crystal & space group & method & result \\
\hline
Rb4GeS4 & P42/nmc & r2SCAN+rVV10 & V/N 32 A^3/atom \\
francium neodymium zinc selenide (FrNdZnSe3) & Cmcm, orthorhombic & r2SCAN+rVV10 & ΔEf -1.6 eV per atom \\
intermetallic CaLaMg10 & Pmmm, orthorhombic & DFT (r2SCAN) & perceptual lightness L* 87; a* 1; CIELAB b* -2; colour coordinate C* (CIELAB) 2 \\
intermetallic MoCr5Rh6 & P2/m, monoclinic & DFT (r2SCAN) & molybdenum electric field gradient (Vzz) -1.40 ×10²¹ V/m²; asymmetry parameter of the electric field gradient at Mo 0.38; absolute value of eQV_zz/h at the molybdenum nucleus 0.744 MHz; highest ν_NQR(Mo) 0.217 MHz \\